Nb2Mo2C3 in C2/m, dilute Te solute by r²SCAN -> heat of solution of Te 4.62 eV, heat of solution of Te at saturation 5.09 eV, change of volume by one atom of Te 7.9 Å³
Co25Ni4 in I-43m, isolated Te solute atom by r²SCAN -> heat of solution of Te 1.35 eV, heat of solution of Te at saturation 1.68 eV, change of volume by one atom of Te 9.0 Å³